Computed values

VNbO<sub>4</sub> in #115 by WC => density of states within about 0.2 eV of the Fermi level 0.243 states/eV per atom, spin polarisation near the Fermi level 82.22 %, largest spin moment on one atom 1.722 μB
Sn3SSeTe in C2 by PET-OMAD-S (machine-learned potential) => volume 27.0 Å³ per atom
Ga<sub>4</sub>BN<sub>4</sub>As in #160 by r²SCAN+rVV10 => volume 12.6 Å³ per atom
Sc<sub>2</sub>FeZn<sub>4</sub>Ge<sub>2</sub> in #139 by GAM => net magnetic moment 0.24 μB per atom
Ba<sub>5</sub>Ga<sub>5</sub>Al in #187 by N12 => density of states within about 0.4 eV of the Fermi level 0.627 states/eV per atom
Mn<sub>2</sub>CoGe in #216 by PBEsol (remark: doubtful) => formation energy -0.20 eV per atom
ordered Cs<sub>2</sub>AuAs<sub>0.5</sub>P<sub>0.5</sub> in #38, -2.4% uniaxial strain along [100] by r2SCAN => hole mass (harmonic mean over directions) 0.943 m_e, energy relative to the unstrained cell 1.041 meV/atom, uniaxial stress, positive in tension -0.358 GPa
LaCo<sub>2</sub>As<sub>2</sub> in #139 by HSE06 => density of states within about 0.2 eV of the Fermi level 0.299 states/eV per atom, spin polarisation near the Fermi level -23.14 %, largest spin moment on one atom 1.319 μB
Rb2LaInO4 in P2/m by SevenNet-l3i5+D3(BJ) (machine-learned potential) (remark: without LO-TO splitting) => highest zone-center phonon frequency 469 cm⁻¹
LiAuAl<sub>2</sub>Se<sub>4</sub> in #121 by BLYP => volume 25.9 Å³ per atom
PdRu<sub>6</sub>Sn<sub>4</sub> in #156 by PET-OMat-S (machine-learned potential) (remark: without LO-TO splitting) => highest zone-center phonon frequency 237 cm⁻¹
Co<sub>3</sub>Ga<sub>2</sub>B<sub>2</sub> in #65 by r2SCAN => elastic Debye temperature 463.2 K
Sr<sub>2</sub>IrCd<sub>2</sub> in #12 by GAM => formation energy 0.03 eV per atom
BaPbO<sub>2</sub> in #123 by HSE06 => calculated band gap 1.24 eV
TiAgF6 in P-1 by SCAN (remark: doubtful: it includes the strain energy of another functional's geometry) => formation energy -2.75 eV per atom
NbCr<sub>2</sub>Se<sub>5</sub>S in #8, -0.5% uniaxial strain along [010] by HSE06 (remark: doubtful: the run may have ended in a false, metastable or unconverged electronic or spin state) => net magnetic moment 0.60 μB per atom
MnCo<sub>2</sub>Mg<sub>3</sub> in #123 by r2SCAN => volume 16.0 Å³ per atom
ordered Ga<sub>0.8</sub>Al<sub>0.2</sub>As<sub>0.2</sub>P<sub>0.8</sub> in #44 by HSE06 => calculated smallest direct gap 2.212 eV
YSc<sub>2</sub>Al<sub>2</sub>N<sub>5</sub> in #160, -3% biaxial strain in the (0001) plane, other dimensions held by LDA => calculated band gap 0.00 eV
Rh<sub>4</sub>NiCu<sub>5</sub> in #156 by HSE06 => density of states within about 0.2 eV of the Fermi level 0.418 states/eV per atom, spin polarisation near the Fermi level -10.09 %, largest spin moment on one atom 1.197 μB
K<sub>5</sub>PdAgO<sub>2</sub> in #123 by r2SCAN (remark: doubtful: the gap is so narrow that the bands may be inverted) => mean electron effective mass 0.56 electron masses
Ga<sub>2</sub>Sn<sub>4</sub>BiAs in #1 by r2SCAN => formation energy 0.00 eV per atom
ordered AlP<sub>0.4</sub>As<sub>0.6</sub> in #119 by PBEsol => volume 21.9 Å³ per atom
Zr8OsRu in P-1, -1.6% uniaxial strain along [001] by PET-OMat-S (machine-learned potential) => volume 20.7 Å³ per atom